formula; symmetry; theory; result
Pd2Pt3Cu2; C2/m; r2SCAN; "reflectance (450 nm) 65 %; reflectance (550 nm) 70 %; reflectance (633 nm) 73 %; reflectance (650 nm) 73 %"
triclinic Ru₂Ga₁₃; P1̄; r2SCAN; "states at the Fermi level per eV per atom of its element (Ru 4d) 0.41; states at the Fermi level per eV per atom of its element (Ga 4s) 0.059; states at the Fermi level per eV per atom of its element (Ga 4p) 0.16"